Si5Ge6C [P3m1, No. 156] by r2SCAN => formation energy 0.2 eV per atom
BaSrIrO4 [Cmcm, No. 63] by PBEsol => formation energy -2.0 eV per atom
PbBi2O6 [P-31m] by LDA (remark: doubtful: it includes the strain energy of another functional's geometry) => formation energy -1.2 eV per atom
Ti5Pt [C2/m, No. 12] by PBEsol => formation energy -0.4 eV per atom
RhCu4Ag4 [I4/mmm, No. 139] by rev-vdW-DF2 (remark: doubtful: it includes the strain energy of another functional's geometry) => formation energy 0.1 eV per atom
RuPt [Pmma, No. 51] by RPA@PBEsol (remark: doubtful: it includes the strain energy of another functional's geometry) => formation energy 0.1 eV per atom
Li3PO4 [P-43m] by PBEsol+D3(BJ) => formation energy -2.4 eV per atom; vs experimental value: Li3PO4 (phase not stated): formation enthalpy = -2095.8 kJ/mol (298.15 K)
InGeSb [R3m, No. 160] by r2SCAN => formation energy 0.1 eV per atom
La2Au2Cu [C2/m, No. 12] by r2SCAN+SOC (remark: doubtful: it includes the strain energy of another functional's geometry) => formation energy -0.7 eV per atom
Sc2CoVO6 [R3, No. 146] by r2SCAN => formation energy -2.9 eV per atom
Ru6CoIr [Pm-3] by GAM (remark: doubtful: it includes the strain energy of another functional's geometry) => formation energy 0.3 eV per atom
Au3In4 [C2/m, No. 12] by SevenNet-0 (machine-learned potential) => formation energy -0.2 eV per atom
ordered Ta0.8Nb0.2Se2 [Cm, No. 8] by HSE06+D3(BJ) (remark: doubtful: it includes the strain energy of another functional's geometry) => formation energy -0.9 eV per atom
NbRh3B [Pm-3m, No. 221] by PBEsol => formation energy -0.3 eV per atom
Ca5BiPO2 [Cm] by MACE-MPA-0 (machine-learned potential) => formation energy -1.8 eV per atom
Ba2HfTaO6 [P4/mmm, No. 123] by r2SCAN => formation energy -3.4 eV per atom
Zr2V2C3 [R3m] by PET-OMAD-S (machine-learned potential) => formation energy -0.6 eV per atom
rock-salt InAs [Fm-3m] by PET-OMAD-S (machine-learned potential) => formation energy -0.1 eV per atom; vs experimental value: InAs (F-43m): formation enthalpy = -58.6 kJ/mol (298 K)
MnNi3Se2S2 [Cmm2] by PBEsol => formation energy -0.5 eV per atom
BeSiSb2 [Aem2] by SevenNet-l3i5 (machine-learned potential) => formation energy 0.1 eV per atom
Cd2SnS3 [C2/c, No. 15] by rev-vdW-DF2 (remark: doubtful: it includes the strain energy of another functional's geometry) => formation energy -0.6 eV per atom
ZnInGaSnN4 [Aem2, No. 39], ordering with Cm symmetry, 100% of pairs unlike by LDA (remark: doubtful: it includes the strain energy of another functional's geometry) => formation energy -0.3 eV per atom
BaCaPBr [R-3m, No. 166] by HSE06 (remark: doubtful: it includes the strain energy of another functional's geometry) => formation energy -1.7 eV per atom
Cr7Sn [Pm-3, No. 200] by MACE-MPA-0 (machine-learned potential) => formation energy 0.3 eV per atom